Q: What does r2SCAN+rVV10 with HSE06 band edges give for a L21 Co2FeAl(100) contact on orthorhombic Ba5Sb4(100) (remark: this method failed a lab check: a barrier's change between two metals on one substrate)?
A: The Schottky barrier Φn is 0.20 eV and the Schottky barrier Φp is 0.51 eV.

Task: estimate the r2SCAN+rVV10 with HSE06 band edges result for a hexagonal SrPd5(10-10) contact on orthorhombic KCuO2(010) (remark: this method failed a lab check: a barrier's change between two metals on one substrate).
Answer: Schottky barrier Φn 0.66 eV and Schottky barrier Φp 2.28 eV

Q: What does r2SCAN+rVV10 with HSE06 band edges give for Ir(001) on Li2SiO3(100) (lithium metasilicate structure)?
A: The Schottky barrier Φn is 3.41 eV.

Task: estimate the r2SCAN+rVV10 with HSE06 band edges result for a tetragonal Nb3Si2(100) contact on cubic GaN(110) (remark: this method failed a lab check: a barrier's change between two metals on one substrate).
Answer: Schottky barrier Φn 0.72 eV and Schottky barrier Φp 2.28 eV

Task: estimate the r2SCAN with HSE06 band edges result for a HfNi2Si2/GaSb(110) Schottky junction (remark: this method failed its lab check).
Answer: Schottky barrier Φn 0.29 eV and Schottky barrier Φp 0.25 eV

Q: What does r2SCAN with HSE06 band edges give for Ru on SiGe(001)?
A: The Schottky barrier Φn is 0.66 eV and the Schottky barrier Φp is 0.37 eV.

Task: estimate the r2SCAN+rVV10 with HSE06 band edges result for Im-3m Li(110) on P4/nmm ThOTe(001) (remark: this method failed a lab check: a barrier's change between two metals on one substrate).
Answer: Schottky barrier Φn -0.39 eV and Schottky barrier Φp 0.93 eV

Q: What does r2SCAN+rVV10 with HSE06 band edges give for a tetragonal V8N(100) contact on monoclinic Ga2O3(100) (remark: this method failed a lab check: a barrier's change between two metals on one substrate)?
A: The Schottky barrier Φn is 0.26 eV and the Schottky barrier Φp is 3.91 eV.

Task: estimate the r2SCAN with HSE06 band edges result for a NbNi3/Ga2AsSb(001) Schottky junction (remark: this method failed its lab check).
Answer: Schottky barrier Φn 0.12 eV and Schottky barrier Φp 0.29 eV

In experiments on Pt on AlN, the Schottky barrier for electrons is 0.9 eV (film, 293 K, apparent barrier, ideality factor 5.5, Si-doped n-type, 2 nm GaN cap, forward I-V).
Task: estimate the r2SCAN with HSE06 band edges result for a Pt/AlN(0001) Schottky junction (remark: this method failed its lab check).
Answer: Schottky barrier Φn 3.48 eV and Schottky barrier Φp 2.13 eV

Task: estimate the r2SCAN with HSE06 band edges result for a VRh3/6H-SiC(0001) Schottky junction (remark: this method failed its lab check).
Answer: Schottky barrier Φn 1.63 eV and Schottky barrier Φp 1.28 eV

Q: What does r2SCAN with HSE06 band edges give for a Ti2Cu3/AlSb(001) Schottky junction (remark: this method failed its lab check)?
A: The Schottky barrier Φn is 0.92 eV and the Schottky barrier Φp is 0.65 eV.

Task: estimate the r2SCAN+rVV10 with HSE06 band edges result for a cubic CoGa(110) contact on rhombohedral BaSiF6(11-20) (remark: this method failed a lab check: a barrier's change between two metals on one substrate).
Answer: Schottky barrier Φn 4.11 eV and Schottky barrier Φp 6.20 eV

Task: estimate the r2SCAN with HSE06 band edges result for a ScGa3/Ge(111) Schottky junction (remark: this method failed its lab check).
Answer: Schottky barrier Φn 0.48 eV and Schottky barrier Φp 0.17 eV

Task: estimate the r2SCAN with HSE06 band edges result for a Tm/GaP(110) Schottky junction (remark: this method failed a lab check: a barrier's change between two contacts on one III–V crystal; this method failed a lab check: a barrier's change between two nitrides or other such compounds on Si or Ge; 4f levels left out).
Answer: Schottky barrier Φn 1.01 eV and Schottky barrier Φp 1.22 eV

Q: What does r2SCAN with HSE06 band edges give for Ta on CdSe(10-10) (remark: this method failed a lab check: a barrier's change between two contacts on one III–V crystal; this method failed a lab check: a barrier's change between two nitrides or other such compounds on Si or Ge)?
A: The Schottky barrier Φn is -0.45 eV and the Schottky barrier Φp is 1.87 eV.

Task: estimate the r2SCAN with HSE06 band edges result for a Nb2AlC/6H-SiC(0001) Schottky junction (remark: this method failed its lab check).
Answer: Schottky barrier Φn 0.23 eV and Schottky barrier Φp 2.68 eV

Task: estimate the r2SCAN+rVV10 with HSE06 band edges result for an orthorhombic PtSi(100) contact on rhombohedral Ca2Pt3O8(0001) (remark: this method failed a lab check: a barrier's change between two metals on one substrate).
Answer: Schottky barrier Φn 1.21 eV and Schottky barrier Φp 1.75 eV

Q: What does r2SCAN with HSE06 band edges give for an YSi/GaAs(110) Schottky junction (remark: this method failed a lab check: a barrier's change between two contacts on one III–V crystal; this method failed a lab check: a barrier's change between two nitrides or other such compounds on Si or Ge)?
A: The Schottky barrier Φn is 0.62 eV and the Schottky barrier Φp is 0.61 eV.

Task: estimate the r2SCAN+rVV10 with HSE06 band edges result for Pb(001) on PbWO4(001) (scheelite structure).
Answer: Schottky barrier Φn 1.02 eV

Task: estimate the r2SCAN with HSE06 band edges result for a CoIn2/GaN(0001) Schottky junction (remark: this method failed its lab check).
Answer: Schottky barrier Φn 0.55 eV and Schottky barrier Φp 2.60 eV

Q: What does r2SCAN with HSE06 band edges give for an AuCu3/3C-SiC(110) Schottky junction (remark: this method failed its lab check)?
A: The Schottky barrier Φn is 0.48 eV and the Schottky barrier Φp is 1.74 eV.

Task: estimate the r2SCAN+rVV10 with HSE06 band edges result for Cu3Au(111) on Pb-terminated PbTiO3(100) (tetragonal perovskite structure).
Answer: Schottky barrier Φn 1.38 eV

In experiments on Ni on Ga2O3 (β), the Schottky barrier for electrons is 1.07 eV (film, (-201) face, 298 K, Ni/Au contact on epitaxial layer, ideality factor 1.3, current-voltage).
Task: estimate the r2SCAN+rVV10 with HSE06 band edges result for Ni(001) on Ga2O3(0001) (corundum structure).
Answer: Schottky barrier Φn 1.38 eV

Q: What does r2SCAN+rVV10 with HSE06 band edges give for Pt3Sn(111) on MgF2(110) (rutile structure)?
A: The Schottky barrier Φn is 3.32 eV.

Q: What does r2SCAN+rVV10 with HSE06 band edges give for a tetragonal CoSn2(110) contact on tetragonal SrTiN2(001) (remark: this method failed a lab check: a barrier's change between two metals on one substrate)?
A: The Schottky barrier Φn is 0.53 eV and the Schottky barrier Φp is 1.39 eV.

Q: What does r2SCAN+rVV10 with HSE06 band edges give for a γ′-Cu3Al(001) contact on tetragonal WO3(001) (remark: this method failed a lab check: a barrier's change between two metals on one substrate)?
A: The Schottky barrier Φn is -0.84 eV and the Schottky barrier Φp is 2.51 eV.

Q: What does r2SCAN with HSE06 band edges give for a Zr2Pd/Si(001) Schottky junction (remark: this method failed its lab check)?
A: The Schottky barrier Φn is 0.29 eV and the Schottky barrier Φp is 0.83 eV.

Q: What does r2SCAN with HSE06 band edges give for a PtSi/Ge(001) Schottky junction?
A: The Schottky barrier Φn is 0.63 eV and the Schottky barrier Φp is 0.03 eV.

Task: estimate the r2SCAN with hybrid band edges result for amorphous B2O3 on monolayer MoS2 (remark: a learned potential made the glass; this method failed its lab check).
Answer: electron tunneling barrier 4.066 eV and hole tunneling barrier 4.229 eV

Task: estimate the r2SCAN+rVV10 with HSE06 band edges result for Cmcm Hf3AlN(021) on I-42d CuBS2(101) (remark: this method failed a lab check: a barrier's change between two metals on one substrate).
Answer: Schottky barrier Φn 1.23 eV and Schottky barrier Φp 1.50 eV

Q: What does r2SCAN with HSE06 band edges give for TaPt2 on ZnO(10-10) (remark: this method failed its lab check)?
A: The Schottky barrier Φn is -0.15 eV and the Schottky barrier Φp is 2.65 eV.